Simulation summary

We ran PET-OMat-S (machine-learned potential) on AlGa₃As₂Sb₂ in P1, no. 1 (P1 order with 46% unlike pairs) and found that its shear modulus (Hill average) is 32.11 GPa, its Young's modulus (Hill average) is 79.95 GPa, its highest zone-centre vibration of the computed cell is 338.1 cm⁻¹, its energy relative to the Cm order is -9.395 meV/atom, its Poisson's ratio (Hill average) is 0.245 and its Vickers hardness (empirical estimate) is 4.848 GPa.
We ran WC on ScBiO₂Te in I4mm, no. 107 and found that its theoretical smallest direct gap is 1.448 eV.
We ran PBEsol on In₂AgCu in P6̄m2, no. 187 and found that its density is 8.926 g/cm³, its mean distance to the nearest neighbour is 2.782 Å, its lattice constant a is 3.146 Å, its lattice constant c is 8.706 Å and its mean distance from the In site to its 12 nearest neighbours is 2.991 Å.
When In₂BSbAs₂ in Imm2, no. 44 (-0.75% biaxial strain in the (001) plane) is calculated with PBEsol, the energy relative to the unstrained cell is 0.943 meV/atom and the mean in-plane stress, positive in tension is -0.800 GPa.
When BiSbSeTe₂ in Cm, no. 8 is calculated with PET-OMat-S+D3(BJ) (machine-learned potential), the shear modulus (Hill average) is 17.68 GPa, the Young's modulus (Hill average) is 45.82 GPa, the Poisson's ratio (Hill average) is 0.296, the longitudinal speed of sound in a polycrystal is 2.943 km/s, the transverse speed of sound in a polycrystal is 1.584 km/s and the elastic Debye temperature is 167.0 K.
We ran PBEsol on zinc-blende gallium mononitride (-2.4% biaxial strain in the (001) plane) and found that its density is 6.264 g/cm³, its mean distance to the nearest neighbour is 1.933 Å, its shortest distance from Ga to its first shell of neighbours is 1.933 Å, its longest distance from Ga to its first shell of neighbours is 1.933 Å and its strain normal to the (001) plane is 2.511 %. When unstrained GaN (zincblende, F-43m) is measured, the density is 6.095 g/cm³.
We ran PBE on WMoN₂ in P3m1, no. 156 (+2.25% uniaxial strain along [0001]) and found that its volume is 11.9 Å³ per atom.
We ran PBE on scandium orthoaluminate in R32, no. 155 (remark: doubtful) and found that its hole mass (harmonic mean over directions) is 1.808 m_e.
When HgBe₅Te₆ in Cm, no. 8 is calculated with PET-MAD-S 1.6 (machine-learned potential), the bulk modulus is 53 GPa.
When Zr₃TaC₄ in R3̄m, no. 166 is calculated with r2SCAN+SOC (remark: doubtful: it includes the strain energy of another functional's geometry), the formation energy is -1.00 eV per atom.
We ran B3LYP on Ga₂AlBAs₄ in Cm, no. 8 and found that its theoretical band gap is 1.82 eV.
We ran LAK on yttrium sesquioxide in Pbcn, no. 60 and found that its electron effective mass is 1.21 electron masses.